DFT results

HSE run on carbon interstitial (C_i) in the vicinity of the SiO2–4H-SiC(1-100) interface, on the amorphous SiO2 side of interface 1 at 1.0 Å, 1 C + 1 O neighbours in the +2 state and 1 O in the -2 state (remark: one site in one model; one charge is only metastable; includes a wider rearrangement of the stack; its rebonding leaves an atom further out short of a bond; this method missed its lab check) finished: +2/+1 CTL referenced to the 4H-SiC VBM = -0.19 eV, +2/+1 charge-transition level with respect to the 4H-SiC CBM, positive below it = 3.32 eV, (+2/+1) charge transition level above the a-SiO2 VBM = 1.99 eV, (+2/+1) charge transition level below the CBM of amorphous SiO2 = 5.48 eV, -1/-2 CTL referenced to the 4H-SiC VBM = 3.47 eV, -1/-2 charge-transition level with respect to the 4H-SiC CBM, positive below it = -0.33 eV
TASK run on a C dangling bond (backed by three Si) with added Cl near the interface of Al2O3 on 4H-SiC(0001), 1.1 Å into the 4H-SiC from interface 2, the C face, (000-1), of 4H-SiC against Al2O3 (remark: one site in one model; a lower structure may be missing; the passivant doesn't stay bonded at the defect; the defect moves or rebonds away from this site; its depth differs with its charge; the same calculation in HSE06 missed its lab check) finished: -1/-2 CTL referenced to the 4H-SiC VBM = 1.16 eV